{"formula": "gaseous MoBr(CO)3", "case": "name: bromotricarbonylmolybdenum", "xc": "binary-encounter-Bethe (BEB) theory on Hartree-Fock orbitals with an ωB97M-V threshold", "remark": "not checked against measurements; Hartree-Fock's electronic state may differ from DFT's", "total electron-impact ionization cross section at 70 eV [Å²]": 15.6, "total electron-impact ionization cross section at 100 eV [Å²]": 15.6, "total electron-impact ionization cross section at 200 eV [Å²]": 12.8, "total electron-impact ionization cross section at 500 eV [Å²]": 7.78, "total electron-impact ionization cross section at 1000 eV [Å²]": 4.78}